Relaxed structures from a DFT study of Sn on Al's site in Ga3AlP4 (P-43m)

They can include metastable forms and reference structures, such as a clean host or a free molecule. Learned potentials proposed many of the starting structures, and made any amorphous part.

A periodic cell (Al5Ga18P24Sn, charge +1), relaxed in r2SCAN:
48
Lattice="-5.4595 -5.4595 5.4595 -5.4595 5.4595 5.4595 -5.4595 0 -10.9189" pbc="T T T"
P -6.815 1.36 -6.824
Ga -8.154 -2.694 -5.478
Al -5.454 0 -5.458
Ga -8.157 2.704 -5.43
P -6.817 -1.35 -4.088
P -9.553 1.361 -4.094
P -9.474 -4.017 -4.018
Ga -13.617 0.03 -2.758
Ga -2.768 -0.021 -2.765
Ga -10.935 -2.693 -2.696
Ga -8.186 0.005 -2.726
Ga -10.89 2.705 -2.7
Ga -5.46 2.728 -2.726
P -6.818 -4.083 -1.357
P -9.547 -1.351 -1.356
P -4.106 -1.363 -1.37
P -12.278 1.358 -1.353
P -6.826 1.372 -1.369
P -9.551 4.096 -1.358
Ga -8.19 -2.726 -0.001
Al -10.909 0.002 0.013
Al -5.471 0.002 -0.015
Sn 0 0 -0.002
Ga -8.191 2.722 -0.001
P -9.563 -4.083 1.354
P -12.274 -1.362 1.368
P -1.447 -1.44 1.444
P -6.833 -1.35 1.353
P -9.554 1.372 1.367
P -4.102 1.358 1.351
P -6.83 4.096 1.357
Ga -5.445 -2.692 2.693
Ga -8.195 0.005 2.724
Ga -10.921 2.728 2.724
Ga -5.49 2.705 2.697
Ga -13.613 -0.022 2.764
Ga -2.762 0.03 2.756
P -6.906 -4.016 4.015
P -9.565 -1.35 4.086
P -4.104 -1.363 4.102
P -6.828 1.361 4.092
Ga -8.223 2.705 5.428
Ga -8.228 -2.694 5.476
Al -10.928 0 5.456
Al -5.461 0.009 5.458
P -6.817 -1.364 6.814
P -9.566 1.36 6.822
P -9.472 -1.441 9.473

A periodic cell (Al5Ga18P24Sn, charge -1), relaxed in r2SCAN with forces of up to 0.14 eV/Å left:
48
Lattice="-5.4595 -5.4595 5.4595 -5.4595 5.4595 5.4595 -5.4595 0 -10.9189" pbc="T T T"
Ga -8.205 0.029 -8.171
P -9.553 -1.366 -6.809
P -6.801 1.359 -6.824
Ga -8.141 -2.695 -5.455
Al -10.916 0.023 -5.459
Sn -10.877 -5.419 -5.448
Al -5.428 0.017 -5.448
Ga -8.148 2.689 -5.436
P -12.265 -1.365 -4.099
P -6.797 -1.315 -4.086
P -9.554 1.371 -4.093
P -9.447 -3.983 -3.976
P -12.347 4.003 -4.027
Ga -2.755 -0.015 -2.752
Ga -10.917 -2.692 -2.677
Ga -5.456 -2.698 -2.73
Ga -13.624 0.029 -2.745
Ga -8.18 0.015 -2.721
Ga -10.894 2.694 -2.692
P -6.815 -4.071 -1.356
P -4.094 -1.346 -1.353
P -6.816 1.379 -1.371
P -9.55 4.102 -1.355
P -9.546 -1.314 -1.335
P -12.284 1.366 -1.339
Ga -8.18 -2.688 -0.001
Al -10.903 0.022 0.039
Al -5.467 0.009 -0.021
Ga -8.184 2.744 0.002
P -9.545 -4.068 1.36
P -12.276 -1.353 1.371
P -6.811 -1.329 1.363
P -9.542 1.378 1.382
P -4.093 1.354 1.35
P -6.823 4.113 1.369
Ga -10.91 -2.698 2.736
Ga -5.441 -2.696 2.711
Ga -8.187 -0.005 2.732
Ga -5.48 2.695 2.697
Ga -13.606 -0.016 2.777
P -6.904 -4.006 4.031
P -4.014 3.983 4.013
P -9.562 -1.326 4.111
P -6.821 1.365 4.101
Ga -8.217 2.698 5.446
Ga -8.22 -2.69 5.484
Al -10.939 0.008 5.461
P -9.572 1.353 6.835

A periodic cell (Al11Ga36P48Sn, charge +1), relaxed in r2SCAN:
96
Lattice="5.4595 10.9189 5.4595 5.4595 5.4595 -10.9189 -5.4595 10.9189 -5.4595" pbc="T T T"
Ga 0.026 13.62 -13.614
P 1.367 15.017 -12.275
Ga 2.694 8.226 -10.898
Al 0.002 10.922 -10.917
Ga 2.736 13.646 -10.911
Al 0.001 16.378 -10.907
Ga 2.729 19.108 -10.912
P 4.094 9.562 -9.554
P 1.363 12.286 -9.557
P -1.368 15.015 -9.552
P 4.093 15.018 -9.553
P 1.363 17.747 -9.556
P 4.091 20.478 -9.553
Ga 2.696 5.487 -8.154
Ga 0 8.194 -8.185
Ga 5.438 8.225 -8.152
Ga -2.694 10.946 -8.223
Ga 2.728 10.927 -8.184
Ga 5.452 13.645 -8.192
Ga 0.007 13.654 -8.192
Ga 2.729 16.381 -8.189
Ga 5.452 19.107 -8.191
Ga 2.726 21.837 -8.188
P 4.098 6.826 -6.814
P 1.368 9.555 -6.828
P 6.829 9.569 -6.812
P -1.354 12.286 -6.822
P 4.096 12.286 -6.82
P 1.368 15.015 -6.827
P 6.816 15.017 -6.828
P 4.097 17.744 -6.825
P 1.364 20.475 -6.825
P 6.812 20.486 -6.835
P 4.09 23.198 -6.817
Ga 2.733 2.735 -5.46
Al 0.002 5.463 -5.457
Ga 2.727 8.194 -5.452
Al 0.011 10.918 -5.458
Al 5.45 10.919 -5.452
Ga 2.73 13.649 -5.459
Ga 8.156 13.619 -5.484
Ga -2.692 13.685 -5.481
Al 0.008 16.379 -5.468
Al 5.45 16.377 -5.46
Ga 2.73 19.108 -5.466
Ga -2.696 8.161 -5.433
P 1.363 6.826 -4.097
P -1.356 9.558 -4.092
P 4.092 9.555 -4.092
P 1.364 12.287 -4.097
P 6.814 12.281 -4.091
P -1.352 15.028 -4.09
P 4.094 15.015 -4.095
P 1.368 17.741 -4.105
P 6.816 17.746 -4.099
P 4.102 20.47 -4.105
P -4.018 12.362 -4.018
P 9.479 14.944 -4.019
Ga 0.021 2.767 -2.765
Ga -0.025 19.078 -2.763
Ga -2.724 5.463 -2.724
Ga 2.735 5.468 -2.731
Ga 0.008 8.186 -2.723
Ga 5.46 8.19 -2.73
Ga -2.694 10.899 -2.693
Ga 2.729 10.922 -2.731
Ga 0.006 13.648 -2.73
Ga 5.453 13.648 -2.729
Ga 2.73 16.378 -2.733
P 1.365 4.103 -1.366
P -1.362 6.827 -1.362
P 4.099 6.826 -1.364
P 1.366 9.559 -1.367
P -1.354 12.292 -1.354
P 4.094 12.285 -1.363
P 1.366 15.019 -1.369
P 6.814 15.01 -1.358
P -1.363 17.738 -1.363
P 4.102 17.739 -1.369
P 1.44 20.403 -1.441
Sn 0.001 0.005 0.001
Al 0.002 5.465 0.002
Ga 2.727 8.185 -0.008
Al 0 10.912 0
Al 5.459 10.918 -0.009
Ga 2.728 13.648 -0.007
Al 0 16.368 0
P 1.363 6.83 1.362
P 4.091 9.558 1.356
P 1.354 12.292 1.353
P 6.821 12.287 1.356
P 4.085 15.026 1.352
P 1.363 17.739 1.362
Ga 2.725 5.463 2.725
Ga 2.696 10.899 2.696
P 4.019 12.362 4.018

A periodic cell (Al5Ga18P24Sn, charge +1), relaxed in HSE06 with forces of up to 0.12 eV/Å left:
48
Lattice="-5.4595 -5.4595 5.4595 -5.4595 5.4595 5.4595 -5.4595 0 -10.9189" pbc="T T T"
P -6.815 1.359 -6.827
Ga -8.157 -2.696 -5.475
Al -5.452 0.003 -5.46
Ga -8.159 2.706 -5.435
P -6.813 -1.35 -4.093
P -9.555 1.363 -4.097
P -9.488 -4.028 -4.028
Ga -13.621 0.025 -2.754
Ga -2.763 -0.02 -2.764
Ga -10.933 -2.694 -2.698
Ga -8.187 0.003 -2.729
Ga -10.893 2.705 -2.702
Ga -5.459 2.729 -2.727
P -6.818 -4.085 -1.356
P -4.104 -1.361 -1.368
P -9.552 -1.348 -1.353
P -12.28 1.358 -1.352
P -6.826 1.37 -1.371
P -9.553 4.096 -1.359
Ga -8.191 -2.726 -0.002
Al -10.912 0.004 0.015
Al -5.471 0.003 -0.016
Ga -8.19 2.722 -0.002
P -4.1 1.358 1.349
P -9.562 -4.085 1.355
P -12.278 -1.363 1.366
P -1.433 -1.43 1.43
P -6.831 -1.349 1.352
P -9.554 1.37 1.368
P -6.827 4.096 1.356
Ga -5.447 -2.693 2.695
Ga -8.194 0.004 2.727
Ga -10.92 2.728 2.725
Ga -5.487 2.705 2.698
Ga -13.617 -0.02 2.761
Ga -2.76 0.026 2.752
P -6.892 -4.028 4.025
P -4.104 -1.362 4.102
P -9.567 -1.35 4.092
P -6.825 1.363 4.095
Ga -8.222 2.706 5.432
Sn -5.461 -5.456 5.458
Ga -8.222 -2.696 5.473
Al -10.928 0.003 5.458
Al -5.46 0.007 5.459
P -6.816 -1.362 6.815
P -9.565 1.359 6.825
P -9.489 -1.43 9.486

A periodic cell (Al5Ga18P24Sn, net moment 1 μB), relaxed in HSE06 with forces of up to 0.13 eV/Å left:
48
Lattice="-5.4595 -5.4595 5.4595 -5.4595 5.4595 5.4595 -5.4595 0 -10.9189" pbc="T T T"
P -9.478 4.02 -6.896
P -9.562 -1.357 -6.811
P -6.808 1.361 -6.822
Sn -10.911 -5.435 -5.465
Ga -8.157 -2.696 -5.473
Al -10.919 0.023 -5.457
Al -5.442 0.008 -5.452
Ga -8.158 2.703 -5.435
P -12.271 -1.359 -4.102
P -6.811 -1.336 -4.093
P -9.551 1.365 -4.092
P -9.484 -4.014 -4.02
P -12.346 4.028 -4.027
Ga -2.762 -0.017 -2.761
Ga -10.932 -2.693 -2.695
Ga -5.457 -2.709 -2.733
Ga -13.618 0.036 -2.749
Ga -8.179 0.008 -2.722
Ga -10.894 2.704 -2.701
P -6.815 -4.074 -1.357
P -4.099 -1.353 -1.359
P -6.82 1.379 -1.367
P -9.553 4.105 -1.358
P -9.552 -1.334 -1.35
P -12.275 1.363 -1.343
Ga -8.187 -2.705 -0.001
Al -10.905 0.009 0.026
Al -5.469 0.009 -0.016
Ga -8.187 2.742 0.001
P -9.555 -4.075 1.358
P -12.278 -1.353 1.368
P -6.825 -1.337 1.355
P -9.551 1.38 1.371
P -4.097 1.363 1.351
P -6.821 4.106 1.363
Ga -10.915 -2.711 2.734
Ga -5.442 -2.692 2.7
Ga -8.195 0.006 2.725
Ga -5.481 2.703 2.704
Ga -13.615 -0.014 2.765
Ga -2.753 0.034 2.752
P -6.897 -4.011 4.023
P -9.566 -1.336 4.098
P -6.826 1.366 4.096
Ga -8.215 2.705 5.441
Ga -8.22 -2.693 5.477
Al -10.932 0.01 5.458
P -9.567 1.362 6.828

A periodic cell (Al5Ga18P24Sn, charge +1), relaxed in DD-RSH-CAM:
48
Lattice="-5.4595 -5.4595 5.4595 -5.4595 5.4595 5.4595 -5.4595 0 -10.9189" pbc="T T T"
P -6.809 1.354 -6.819
Ga -8.154 -2.694 -5.479
Al -5.454 0.001 -5.457
Ga -8.157 2.704 -5.43
P -6.811 -1.345 -4.095
P -9.559 1.355 -4.099
P -9.479 -4.023 -4.023
Ga -13.617 0.029 -2.759
Ga -2.768 -0.022 -2.765
Ga -10.935 -2.693 -2.696
Ga -8.186 0.004 -2.726
Ga -10.89 2.706 -2.7
Ga -5.46 2.728 -2.727
P -6.812 -4.088 -1.352
P -4.112 -1.357 -1.363
P -6.821 1.366 -1.364
P -9.557 4.102 -1.351
P -9.553 -1.345 -1.35
P -12.272 1.352 -1.348
Ga -8.19 -2.727 -0.002
Al -10.909 0.003 0.013
Al -5.471 0.003 -0.015
Ga -8.191 2.722 -0.002
P -9.568 -4.088 1.349
P -6.827 -1.345 1.347
P -4.108 1.353 1.346
P -12.269 -1.357 1.362
P -1.441 -1.435 1.438
P -9.56 1.366 1.362
P -6.825 4.102 1.351
Ga -5.445 -2.692 2.693
Ga -8.195 0.004 2.724
Ga -10.921 2.729 2.723
Ga -5.49 2.705 2.697
Ga -13.613 -0.023 2.764
Ga -2.762 0.029 2.756
P -6.9 -4.021 4.02
P -4.111 -1.357 4.108
P -9.571 -1.345 4.092
P -6.822 1.355 4.096
Ga -8.223 2.704 5.427
Sn -5.46 -5.458 5.458
Ga -8.228 -2.695 5.475
Al -10.928 0.001 5.457
Al -5.461 0.01 5.459
P -6.811 -1.359 6.808
P -9.571 1.355 6.817
P -9.479 -1.435 9.479

A periodic cell (Al5Ga18P24Sn, net moment 1 μB), relaxed in DD-RSH-CAM:
48
Lattice="-5.4595 -5.4595 5.4595 -5.4595 5.4595 5.4595 -5.4595 0 -10.9189" pbc="T T T"
P -6.888 -1.431 -9.485
P -9.565 -1.353 -6.808
P -6.804 1.357 -6.818
Sn -10.912 -5.431 -5.464
Ga -8.156 -2.695 -5.475
Al -10.919 0.025 -5.458
Al -5.441 0.007 -5.451
Ga -8.158 2.701 -5.436
P -12.267 -1.355 -4.106
P -6.81 -1.334 -4.096
P -9.553 1.362 -4.094
P -9.479 -4.013 -4.016
Ga -13.616 0.039 -2.752
Ga -2.765 -0.02 -2.764
Ga -10.934 -2.693 -2.694
Ga -5.457 -2.708 -2.734
Ga -8.179 0.007 -2.721
Ga -10.895 2.701 -2.7
P -6.811 -4.074 -1.353
P -14.936 -1.438 -1.438
P -4.101 -1.351 -1.355
P -6.818 1.379 -1.364
P -9.557 4.107 -1.356
P -9.555 -1.332 -1.348
P -12.272 1.358 -1.338
Ga -8.187 -2.703 -0.001
Al -10.904 0.008 0.027
Al -5.47 0.008 -0.017
Ga -8.187 2.744 0.001
P -4.101 1.358 1.346
P -9.558 -4.075 1.354
P -12.276 -1.351 1.364
P -6.822 -1.335 1.354
P -9.553 1.379 1.368
P -6.817 4.107 1.361
Ga -10.915 -2.709 2.734
Ga -5.44 -2.691 2.7
Ga -8.196 0.006 2.725
Ga -5.481 2.701 2.704
Ga -13.611 -0.017 2.769
Ga -2.755 0.037 2.754
P -6.901 -4.01 4.019
P -9.568 -1.334 4.1
P -6.824 1.363 4.098
Ga -8.216 2.703 5.441
Ga -8.221 -2.692 5.479
Al -10.933 0.008 5.457
P -9.571 1.358 6.825
